Calculations on SrCaFe$_{2}$O$_{6}$ (space group P4/mmm) with LDA yield a DOS near E$_{F}$ (about ±0.2 eV) of 0.234 states/eV per atom, a DOS spin polarization near E$_{F}$ of -32.23 % and a maximum site-projected spin moment of 2.636 μB.

Calculations on TiReS$_{2}$Se$_{2}$ (space group P$\bar{6}$m2) with r²SCAN (remark: doubtful: it includes the strain energy of another functional's geometry) yield a formation energy per atom of -0.73 eV/atom.

Calculations on Na3Li3P2 (space group P3m1) with PET-MAD-S 1.6 (machine-learned potential) yield a lowest zone-center optical phonon frequency (negative if imaginary) of 73.97 1/cm.

With r2SCAN+rVV10, we obtain for ordered W$_{0.25}$Mo$_{0.75}$S$_{2}$ (space group Pmm2) ((010)-plane biaxial strain: +3%, cell clamped out of plane) an electron effective mass m* of 0.57 m₀.

With r²SCAN, we obtain for Al₂GaInO₆ (space group Cm) ([001]–[010] shear strain: +2.25%) a calculated minimum direct band gap of 2.862 eV.

Calculations on SnPb3Se4 (space group Cmmm) (+1.5% biaxial strain in the (001) plane) with PBE yield a calculated bandgap of 0.00 eV.

With LDA, we obtain for cadmium metastannate (space group C2/m) a volume per atom of 13.4 Å3/atom.

With PET-MAD-S 1.6 (machine-learned potential), we obtain for ordered HgS$_{0.25}$Se$_{0.75}$ (space group Cm) a volume per atom of 28.9 Å3/atom.

With CHGNet 0.3.0 (machine-learned potential), we obtain for MnAu$_{2}$ (space group I4/mmm) a volume per atom of 17.1 Å3/atom.

Calculations on CrSi (space group F-43m) with PBE yield a maximum site-projected spin moment of 2.132 μB and an E − E(P213) of 1316 meV per atom.

With PET-OMat-S (machine-learned potential), we obtain for hexagonal barium cobaltite ((0001)-plane biaxial strain: +2%) an energy difference ΔE with respect to the unstrained lattice of 6.761 meV per atom and an average in-plane stress (tensile positive) of 3.910 GPa.

With PBEsol, we obtain for NaAsTe$_{2}$ (space group P4/mbm) (pressurized to 1.5 GPa) a DOS near E$_{F}$ (about ±0.2 eV) of 0.603 states/eV per atom.